Calculated properties

Crystal  Symmetry  Case  Theory  Result
Cu1 Rb1 Se1  P63/mmc  -  TASK  harmonic average of the effective mass of holes over crystal directions 0.318 m_0
A15 Ta3Au  Pm-3n  -2% biaxial strain in the (111) plane  r²SCAN  DOS within ~0.2 eV of E_F 1.303 states/eV per atom; energy relative to the unstrained structure 9.067 meV per atom; mean in-plane normal stress in the tension-positive convention -4.502 GPa
Ir1 Sb1 Te1  P21/c  -  PET-MAD-S 1.6 (machine-learned potential)  min. optical phonon freq. at Γ (imag. as negative) 79.26 1/cm
Ag3 Sn1 Sr4  Pmm2  +2% biaxial strain in the (001) plane  GGA-PBEsol  V/N 32.0 Å³/atom
nickel metaborate  C2/c  spins parallel  WC  magnetization M 0.29 μ_B/atom
Au2 La1 Si2  P4/nmm  -  r²SCAN  C33 175.2 GPa; C44 50.58 GPa; ν_H 0.339; aggregate compressional wave velocity V_P 4.175 km/s; transverse sound velocity v_t of the polycrystalline aggregate 2.062 km/s; elastic Debye temperature θ_D 255.2 K
Au1 Bi1 Cs2  Cmcm  -3% biaxial strain in the (100) plane  HSE  V/N 43.4 Å³/atom
Co2 Ge1 In1  Fm-3m  -  r²SCAN  formation energy 0.17 eV per atom